First-principles data

Task: estimate the r2SCAN meta-GGA result for the Fe4Ir (120) surface (space group I4/m).
Answer: surface energy 2.7 J m-2

Q: What does r2SCAN+rVV10 give for the (113) surface of Ag2SnTe3 (space group Cc)?
A: The surface energy is 0.4 J m-2.

Task: estimate the r2SCAN meta-GGA result for the (110) surface of Mg16OS15 (space group I-43m).
Answer: surface energy 0.7 J m-2

Task: estimate the r2SCAN meta-GGA result for the HoAu2Zn9 (310) surface (space group I41/amd).
Answer: surface energy 1.2 J m-2

Q: What does r2SCAN meta-GGA give for the Rh3Ir (111) surface (space group Pm-3m)?
A: The surface energy is 2.3 J m-2.

Task: estimate the r2SCAN meta-GGA result for the Ag2HgSnTe3S (11-1) surface (space group Cm).
Answer: surface energy 0.3 J m-2

Task: estimate the r2SCAN meta-GGA result for the (001) surface of Sc4ZrN4 (space group I4/m).
Answer: surface energy 1.4 J m-2

Task: estimate the r2SCAN+rVV10 result for the (01-15) surface of ZnAlBiTe (space group R3m) (remark: may be polar).
Answer: surface energy 0.6 J m-2